Calculations on a Pb substitutional on Ga in a sheet of Ga1 In1 S1 Se1 (1 out of 9) with r²SCAN+rVV10 yield a net spin moment of the cell of 1 μB and a largest spin moment on one atom of 0.120 μB. Calculations on a neutral Ga vacancy (site 3 of 6) in As2 Ga6 In1 P5 in R3m (periodic cell with 42 atoms) with r²SCANh (remark: doubtful) yield a net spin moment of the cell of 0.500 μB and a largest spin moment on one atom of 0.070 μB.